Simulation summary

Crystal; Space group; Method; Mean distance from the Zn site to its 13 nearest neighbours [Å]
Mg3ZnHf4Co6; Pm; r2SCAN meta-GGA; 2.766